Calculated properties

- *SiHN(C(CH3)(NCH3))(CH3) → *SiN(C(CH3)(NCH3))(CH3) + *H over Ru(0001): RPBE//rev-vdW-DF2 (remark: not checked against measurements) ΔE_r (each adsorbed species calculated separately) -0.07 eV
- bare Mo(110), reaction [O]* + MoO2Cl2 → Cl* + [O]MoO2Cl* at a full inhibitor layer of pivalic acid (bound by tBuCOOH → C5H9O* + O* + ½ H2; 2.6 per nm²), 1.54 nm² cell: optB88-vdW//r2SCAN+rVV10 (remark: not checked against measurements) reaction energy to the adsorbed products, relative to the separated reactants -1.13 eV, reaction energy including product desorption, relative to the separated reactants 3.05 eV
- ligand-dissociation step Rh(cyclo[CH2CHCHCHCHCH])* ⟶ Rh* + cyclo[CH2CHCHCHCHCH]* at the Rh(111) surface: r2SCAN+rVV10//rev-vdW-DF2 (remark: this method puts whole depositions too far uphill; the slab's lower magnetic state isn't used) ΔE_r (each adsorbed species calculated separately) -0.05 eV
- amorphous Si2N2O with 1.7 × 10¹⁴ NH2/cm², 3.4 × 10¹⁴ OH/cm² and 3.4 × 10¹⁴ NH/cm², etch step (*NH)2(*O)Si(OH) + HF(g) → (*NH)(*O)SiF(OH) + *NH2 (HF breaking the Si-N back bond, with a neighbouring group of the surface as the proton's relay), reacting Si: initial d(Si-O) = 1.62, 1.66 Å, d(Si-N) = 1.70, 1.73 Å, 1.70 Å bond broken, 1.18 nm² supercell: HSE06-D3(BJ)//r2SCAN+rVV10 (remark: not checked against measurements; its edge-sharing tetrahedra may be unusually reactive; one patch of a glass that a learned potential made; one site of one small amorphous model; the surface is metastable, as it has a lower form) ΔE (separated reactants → product) 0.66 eV
- amorphous Hf2Si2O5N2 network, reaction Si-O + H2O → Si-OH + H-O of one molecule with one Si-O bond, lowest of all such bonds tested: rev-vdW-DF2 on r2SCAN+rVV10 geometries (remark: the same calculation in r2SCAN+rVV10 missed its lab check on reaction energies; a learned potential made the glass; the search is unsure in glasses with a metal; includes a lasting rearrangement of the glass) reaction energy relative to the gas-phase molecule and the pristine glass (negative = exothermic) -0.75 eV
- H2 + F → HF + H (all species adsorbed on Si-terminated PtSi(011), unit cell with b < a < c): rev-vdW-DF2 (remark: not checked against measurements) ΔE_r (each adsorbed species calculated separately) 0.98 eV
- reaction cyclo[CH2CH2CH2CH2CHCH]* → cyclo[CH2CH2CH2CHCHCH]* + H* on Si-terminated C49-TiSi2(021) (axes a < c < b): optB88-vdW//rev-vdW-DF2 (remark: not checked against measurements; the surface itself rearranges) ΔE_r (each adsorbed species calculated separately) 0.19 eV
- SiCl2(CH3)2* dissociation to SiCl(CH3)2* + Cl* at the (111) surface of iridium: rev-vdW-DF2 (remark: not checked against measurements) ΔE_r (each adsorbed species calculated separately) -1.21 eV
- pristine TiN(100), reaction [C6H18NSi2]* + MoO2Cl2 → Cl* + [C6H18NSi2]MoO2Cl* at a full inhibitor layer of hexamethyldisilazane (bound by SiMe3(NHSiMe3) → Si2C6H18N* + ½ H2; 1.7 per nm²), 1.78 nm² supercell: r2SCAN+rVV10 (remark: not checked against measurements; its electronic state is in doubt) reaction energy including product desorption, relative to the separated reactants -0.17 eV
- methylated amorphous SiO2 (a model of SiOCH), with 2.8 Si-CH3 and 1.4 OH per nm², reaction O-H* + SiMe2(C2H4CF3)(NMe2) → O-SiMe2(C2H4CF3)* + HNMe2 (SiMe2(C2H4CF3)(NMe2) = (dimethylamino)dimethyl(3,3,3-trifluoropropyl)silane), 1.45 nm² cell: optB88-vdW//r2SCAN+rVV10 (remark: not checked against measurements; one patch of a glass that a learned potential made; the slab may have a lower form) reaction energy to the adsorbed products, relative to the separated reactants -1.84 eV, reaction energy including product desorption, relative to the separated reactants -1.38 eV, gaseous product desorption energy 0.46 eV
- hydroxylated α-Al2O3(0001), with 15.3 bridging OH per nm², reaction O-H* + O-Co(C5H5)* → (O)2Co* + CpH (later ligand exchange; following O-H* + CoCp2 → O-Co(C5H5)* + CpH; the grafted Co is bonded to one O and two OH of the surface), 1.37 nm² cell: r2SCAN+rVV10 (remark: not checked against measurements; its electronic state is in doubt; the initial surface has a lower form; the reference surface isn't in its lowest form; the surface rearranged as it relaxed) reaction energy to the separated products 2.42 eV, reaction energy to the separated products at the best site found 1.84 eV, reaction energy ΔE before by-product desorption, products adsorbed 0.67 eV
- surface reaction SiClF3_ads → SiClF2_ads + F_ads on NiSi(111), Ni/Si termination: optB88-vdW//rev-vdW-DF2 (remark: not checked against measurements) ΔE_r (each adsorbed species calculated separately) -1.12 eV